First-principles data

According to rev-vdW-DF2, SrScHfPt2 (space group I-4m2) has a density of states within about 0.2 eV of the Fermi level of 0.878 states/eV per atom. According to mBEEF, a (100) thin film of BaPt4Si4 (approximately 13 Å thick, indexed in the unit cell of the ordered structure) has a density of states within about 0.2 eV of the Fermi level of 0.316 states/eV per atom.